r²SCAN with HSE06 band edges predicts that nitrogen on the sulfur site (N_S) in SrAl2S4 (strontium thioaluminate) [No. 70] (site 32h at 0.01 0.35 0.5) has an unpaired-electron count n_unp at a net charge of +2 of 1, an unpaired-electron count n_unp at a net charge of +1 of 0.00, an unpaired-electron count n_unp at a net charge of 0 of 1 and an unpaired-electron count n_unp at a net charge of -1 of 0.00.